Calculated properties

Task: estimate the DFT-PBEsol result for titanium at a Σ3 (110) twist grain boundary in body-centered cubic molybdenum (1.19 solute atoms/nm²) (remark: the same calculation in r2SCAN missed its lab check; the solute's site lies off the boundary plane).
Answer: ΔE_seg of the lowest-energy segregation site vs. the most stable bulk Mo site (negative = favourable) 0.12 eV